Sr$_3$Zn$_2$Sn$_4$ (C2/m, No. 12), (110) slab, film thickness 8.7 Å
functional: r2SCAN+D3(BJ)-ATM
surface energy: 0.73 J/m^2

ScRh$_2$Si$_2$ (I4/mmm, No. 139), rhodium-site platinum, sublattice concentration 1/10
functional: AM05
D(E) averaged from about 0.4 eV below to about 0.4 eV above E$_F$: 0.451 states/eV per atom

InGa$_4$PSb$_4$ (R3m, No. 160), (11$\bar{2}$0) slab, film thickness 4.3 Å
functional: BLYP
E$_{vac}$ − E$_{VBM}$: 4.53 eV

Ta$_5$Pd (P4/mmm, No. 123), (110) slab, film thickness 7.0 Å
functional: DFT-HSE06
remark: doubtful: it includes the strain energy of another functional's geometry
surface energy: 2.63 J/m^2